First-principles data

the gas-phase reaction BiH2(iBu) → BiH3 + Me2C=CH2 by ωB97M-V//PBE0-D3(BJ) (remark: not checked against measurements) -> ΔrH(298 K) 77.5 kJ mol⁻¹, ΔG (298 K, 1 bar) 33 kJ mol⁻¹, ΔG (500 K, 1 bar) 2 kJ mol⁻¹, ΔG (700 K, 1 bar) -28 kJ mol⁻¹
gallium arsenide GaAs (F-43m), As monovacancy at the (111) extrinsic SF, charge +1 by r2SCAN (VASP) (remark: not checked against measurements; uncertain by about 0.005 eV from the potential step across the fault) -> dopant segregation energy at the site closest to the fault plane, taken from the side of the polar fault with the lower dopant energy, negative values meaning segregation is favored -0.032 eV, dopant segregation energy at the most favorable site near the fault, taken from the side of the polar fault with the lower dopant energy, negative values meaning segregation is favored -0.043 eV
dangling bond of N3≡Si• type near the Si3N4 interface with both polar faces of GaN, 5.1 Å into the amorphous Si3N4 from interface 2, the N face, (000-1), of GaN against Si3N4, total charge +1, reaction: Si-H + H on an anion → bare Si + H2 by r2SCAN + harmonic transition-state theory (remark: one path at one site in one model; the H2 is bound to the site; only H's modes are counted; no tunnelling; not checked against measurements) -> kH/kD for the forward reaction at 125 °C 4.1, kH/kD for the forward reaction at 400 °C 2.2
vacancy-compensated Y-doped Pca2₁ ZrO2, Y on 6.25% of cation sites and vacancies on 1.56% of O sites, (001) film at +1% biaxial strain, one quasi-random Zr30Y2O63 cell, uniform polarization reversal with the polar and spacer layers swapping roles by HSE06 on r2SCAN+rVV10 geometries (remark: not checked against measurements) -> ferroelectric switching barrier 29.6 meV per formula unit
the reaction AlH(CH3)2* + TaCl5* → AlH(CH3)2Cl* + TaCl4* on Al-terminated Al3Ta(110) by rev-vdW-DF2 -> breaking Ta-Cl bond distance at the TS 3.28 Å, Al-Cl separation at the saddle point for the nascent bond 2.67 Å, abs(ν_imag) at the TS, rigid slab 71 1/cm, net atomic Bader charges summed over the adsorbate in the transition state -2.81 e, change in forward activation energy on including zero-point energy 0.00 eV
NiSi2(s) growth from Ni(CO)4 and Si2H6 vapors with 4 CO and 3 H2 as gaseous by-products per formula unit by r2SCAN+rVV10//rev-vdW-DF2 (remark: this method missed its lab check, putting depositions too far uphill) -> ΔE_rxn (electronic) 1.41 eV, reaction free energy at 200 °C with each gas at 1 bar -1.74 eV, reaction free energy at 300 °C with each gas at 1 bar -2.34 eV, reaction free energy at 400 °C with each gas at 1 bar -2.93 eV
antiparallel bilayer of H-WTe2 on H-MoTe2 with its upper layer shifted 7/12 of the cell's long diagonal from AbA AcA stacking, sites lettered from the bottom, anions in capitals, strained to a common lattice, AbA BaB is at 1/3 by r2SCAN+rVV10 (remark: not checked against measurements) -> total energy relative to the AbA BaB configuration 40.80 meV per unit cell, d_int (distance between the layers' facing atomic planes) 3.759 Å, electrostatic potential offset between vacuum plateaus (top minus bottom) 33.0 mV
vacancy-compensated Dy-doped Pca2₁ HfO2, Dy on 12.5% of cation sites and vacancies on 3.12% of O sites, stress-free, one quasi-random Hf28Dy4O62 cell by hybrid DFT (HSE06) (remark: not checked against measurements) -> Hill average of the bulk modulus, KH 201 GPa, polycrystalline shear modulus in the Hill approximation 93 GPa
adsorbed NH3 on the Si-terminated (011) facet of PtSi (axes chosen so that b < a < c) by rev-vdW-DF2 -> closest N(ads)–Si(surf) contact 1.95 Å, d_N–H of the adsorbed species 1.03 Å
single adatom of Cu on Co(0001) with one quarter of its top-layer sites taken by Zr by RPBE (remark: the same calculation in r2SCAN+rVV10 missed its lab check on metal adatoms; the added element's arrangement is assumed) -> adatom adsorption energy, E_ads = E(slab+atom) − E(slab) − E(atom) -2.989 eV
the reaction MoF4* → MoF3* + F* on Mo/Si-terminated tetragonal MoSi2(110) by rev-vdW-DF2 (remark: this method missed its lab check) -> activation energy from the adsorbed reactant 0.84 eV
hydroxylated monoclinic ZrO2(-111), with 4.5 bridging OH per nm², reaction O-H* + Zr(NMe2)4 → O-Zr(NMe2)3* + HNMe2 (Zr(NMe2)4 = tetrakis(dimethylamido)zirconium), 1.33 nm² cell by rev-vdW-DF2//r2SCAN+rVV10 (remark: not checked against measurements) -> reaction energy with the products still adsorbed, referenced to the separated reactants -2.76 eV, overall energy change of reaction from isolated reactants to isolated products -2.79 eV, desorption energy of the gaseous by-product -0.03 eV
TS1 of Si(NH2)(OH)2-NHSiH3 + H2O (silicon nitride cluster model, Si–N cleavage, H3PO4-assisted, aq.), 3 further explicit waters, etchant at 1 mol/L, associative path; at this point: Si-O forms by B3LYP-D4/C-PCM -> distance between the central Si and the leaving N 1.696 Å, unsigned wavenumber of the imaginary mode 58 1/cm, length of the partially formed Si-O bond 2.788 Å, angle between the forming bond and the leaving-group bond 79 degrees
Rh (Fm-3m), solute Ti atoms by DFT (r2SCAN) (remark: this method missed its lab check on differences between solutes) -> equilibrium activation enthalpy of vacancy-assisted diffusion, with its most stable site as the zero of energy 3.74 eV
the bcc Ta(110) / fcc Al(111) junction, listed from the bottom up, matched at 5:6 surface cells, strained by up to 2.3%, each crystal's close-packed rows turned from the last one's by 19° by DFT (r2SCAN) (remark: an idealized interface) -> interlayer spacing at the Ta (bottom)/Al (top) interface 2.17 Å, shortest Ta–Al bond length at the Ta(bottom)/Al(top) interface 2.72 Å
scission of SiH2CH2CHCH2* into SiHCH2CHCH2* and H* on the (011) face of IrSi terminated by Si (axes b < a < c) by optB88-vdW//rev-vdW-DF2 (remark: not checked against measurements) -> reaction energy relative to isolated adsorbed species, without coadsorbate interactions -0.12 eV
O vacancy with 2 added H atoms near the amorphous Al2O3/amorphous InGa3Zn2O8 interface, 0.7 Å into the amorphous Al2O3 from interface 1 by hybrid DFT (HSE06) (remark: one site in one model; shallow levels aren't counted; the passivant doesn't stay bonded at the defect; includes a wider rearrangement of the stack) -> lowest-formation-energy charge state across the whole amorphous InGa3Zn2O8 band gap 4 e
amorphous SiO2 surface with an OH density of 4.1 nm⁻², (1-ethyl-1,4-cyclohexadiene)(ethylbenzene)ruthenium adsorbed on a full inhibitor layer of bis(dimethylamino)dimethylsilane (bound by SiMe2(NMe2)2 + H* → SiC4H12N* + C2H7N; 2.1 per nm²), 1.45 nm² cell, gas at 10 Pa by transition-state theory on optB88-vdW//r2SCAN+rVV10 (remark: not checked against measurements; one patch of a glass that a learned potential made; the slab has a lower form; with estimated vibrations) -> log10(equilibrium coverage) of the molecularly adsorbed species at 250 °C, as a fraction of sites and with reactions neglected -4.4
ZnO(10-10) (wurtzite, P6_3mc, clean surface), etch step CHF3(g) → CHF2 (on 1 O) + F (on 2 Zn) (CHF3 breaking its C-F bond), 1.34 nm² cell by r2SCAN+rVV10 -> ZPE correction to the activation energy from the adsorbed state -0.06 eV, zero-point energy correction to the TS energy with respect to the isolated reactants -0.04 eV, vibrational zero-point correction to ΔE_ads of the unreacted molecule 0.02 eV, ZPE correction to ΔE_rxn (product relative to separated reactants) 0.01 eV
clean AlN (10-10), reaction NH3(g) → NH2* + H* (dissociative adsorption; NH2 goes to the Al atom and H to the N atom) at two top atoms that surface each other across a trough (bare Al and bare N), 1.23 nm² cell by r2SCAN+rVV10 (remark: not checked against measurements) -> ΔE_ads before reaction (negative if bound) -1.95 eV, energy of the product relative to the separated reactants -2.08 eV
Ag_6/4H-SiC(0001) with each topmost Si atom capped by one H, unreacted with the surface by rev-vdW-DF2 (remark: the same calculation in r2SCAN+rVV10 missed its lab check; a larger cell may hold a lower, longer shape) -> energy of the heaped or upright form less the flat-lying form 0.07 eV
a-WO3 with 4.1 OH/nm² (W native oxide model), tetraisopropoxohafnium adsorbed, 1.46 nm² cell by ωB97M-V//r2SCAN+rVV10 (remark: not checked against measurements; one patch of a glass that a learned potential made) -> energy change on adsorption of the intact molecule (negative if bound) -2.44 eV
gas-phase negative ion formation via e⁻ + CF4 → CF3⁻ + F by r2SCAN-D4//ωB97X-D3(BJ) (remark: not checked against measurements) -> thermodynamic threshold (T = 0 K) 3.89 eV
single Pt adatom at a close-packed step on the Cu(100) surface by r2SCAN+rVV10 (remark: this method missed its lab check on barriers) -> Ed on the upper terrace (hop mechanism) 1.024 eV, diffusion barrier for hopping along the lower step edge 0.513 eV, descent saddle-point energy for the hop mechanism, relative to the upper-edge adsorption site 1.591 eV, step-edge (Ehrlich–Schwoebel) barrier for interlayer hopping, descent saddle minus terrace saddle 0.563 eV, Ea for step descent by exchange (initial state at the upper step edge) 0.580 eV, Ehrlich–Schwoebel barrier for exchange (step-descent saddle energy minus terrace saddle energy) -0.447 eV